Compound, Symmetry, Functional, Result
tetragonal RbCrF3 perovskite, I4/mcm, r2SCAN+U, mean Bader charge (Rb) 0.90 e; mean Bader charge (Cr) 1.59 e; mean Bader charge (F) -0.83 e
SrFeF5, C2/c, r2SCAN+U, mean Bader charge (Sr) 1.75 e; mean Bader charge (Fe) 2.16 e; mean Bader charge (F) -0.78 e
Ca8InAl2, Immm, r2SCAN, mean Bader charge (Ca) 1.17 e; mean Bader charge (In) -3.11 e; mean Bader charge (Al) -3.14 e
Ti5NbBi2, P-4m2, r2SCAN, mean Bader charge (Ti) 0.68 e; mean Bader charge (Nb) -0.40 e; mean Bader charge (Bi) -1.49 e